| compound | space group | case | theory | remark | result |
|---|---|---|---|---|---|
| monoclinic HfO2 | P21/c | Se on O's site, on the O site with 4 Hf neighbours at a mean 2.20 Å, net spin 0 μB at charge +6 and 1 μB at charge +5, in a metastable form at charge +6 | DD-r2SCAN | it has rearranged away from the named sites; a lower electronic state was found; one charge is never the lowest (negative U); an unsure charge correction; the host also self-traps holes; such values missed their lab check | Franck-Condon photoionization energy for hole release from charge +6 4.20 eV |
| α-quartz silicon dioxide | P3_221, trigonal | complex formed by an O monovacancy and a B-for-Si substitution, net spin 0 μB at charge +1 and 1 μB at charge 0, in a metastable form at charge 0 | r2SCAN | such energies were too low in their lab check | vertical optical ionization energy, electron to the conduction band, initial charge state 0 5.22 eV; vertical emission energy for recombination of a valence band hole with the defect in charge state 0 1.38 eV |
| beta-silicon nitride | - | interstitial Fe, net spin 2 μB at charge 0 and 3 μB at charge -1, in a metastable form at charge -1 | HISS | such values missed their lab check | vertical optical ionization energy, electron to the conduction band, initial charge state -1 2.58 eV; vertical emission energy for recombination of a valence band hole with the defect in charge state -1 4.05 eV |